DFT results

Within PBE, a (001) slab of monoclinic ordered Sn0.5Ge0.5O2 in P2_1/c, no. 14 (7.7 Å film) is found to have a calculated smallest direct gap of 1.155 eV.
Within HSE06, a (100) slab of alpha-cadmium sulfate (6.6 Å film) is found to have a calculated smallest direct gap of 5.014 eV.